According to ωB97X-D3(BJ), gaseous TiCl2(NH3) (name: amminedichlorotitanium) has a highest Cl Hirshfeld spin population of 0.03 and a Hirshfeld spin population on coordinated ammonia of 0.06.

According to ωB97X-D3(BJ), gaseous MoCl2Br⁻ (quintet, anion of: bromodichloromolybdenum) has a highest Cl Hirshfeld spin population of 0.15 and a Hirshfeld spin population on the Br atom of 0.14.

According to ωB97X-D3(BJ), gaseous SiCl3(dmae)⁻ (doublet, anion of: trichloro(2-dimethylaminoethoxy)silane) has a highest Cl Hirshfeld spin population of 0.17 and a Hirshfeld spin population on the 2-dimethylaminoethoxo ligand of 0.06.

At the ωB97X-D3(BJ) level, gaseous MoCl5(NMe3) (name: pentachloro(trimethylamine)molybdenum) shows a highest Cl Hirshfeld spin population of 0.08 and a Hirshfeld spin population on the trimethylamine ligand of 0.01.

At the ωB97X-D3(BJ) level, gaseous GeCl3(StBu)⁻ (doublet, anion of: (tert-butanethiolato)trichlorogermane) shows a highest Cl Hirshfeld spin population of 0.21 and a Hirshfeld spin population on the tert-butanethiolato ligand of 0.10.

According to ωB97X-D3(BJ), gaseous TaCl4(O2CH)⁻ (doublet, anion of: tetrachloro(formato)tantalum) has a highest Cl Hirshfeld spin population of 0.06 and a Hirshfeld spin population on the formato ligand of 0.06.

According to ωB97X-D3(BJ), gaseous HfCl3(NCO)⁺ (doublet, cation of: trichloro(isocyanato)hafnium) has a highest Cl Hirshfeld spin population of 0.05 and a Hirshfeld spin population on the isocyanato ligand of 0.93.

At the ωB97X-D3(BJ) level, gaseous HfCl3(NHtBu)⁺ (doublet, cation of: (tert-butylamido)trichlorohafnium) shows a highest Cl Hirshfeld spin population of 0.01 and a Hirshfeld spin population on the tert-butylamido ligand of 0.93.

According to ωB97X-D3(BJ), gaseous HfCl3(OH)⁺ (doublet, cation of: trichloro(hydroxo)hafnium) has a highest Cl Hirshfeld spin population of 0.50 and an OH ligand Hirshfeld spin population of 0.00.

According to ωB97X-D3(BJ), gaseous SnCl3(NEt2)⁻ (doublet, anion of: trichloro(diethylamido)tin) has a highest Cl Hirshfeld spin population of 0.19 and an integrated Hirshfeld spin density on the diethylamido ligand of 0.11.

At the ωB97X-D3(BJ) level, gaseous WCl5(OMe2) (name: pentachloro(dimethyl ether)tungsten) shows a highest Cl Hirshfeld spin population of 0.08 and a Hirshfeld spin population on the dimethyl ether ligand of 0.02.

At the ωB97X-D3(BJ) level, gaseous ScCl3(C2H4)⁻ (doublet, anion of: trichloro(ethylene)scandium) shows a highest Cl Hirshfeld spin population of 0.03 and a Hirshfeld spin population on the ethylene ligand of 0.59.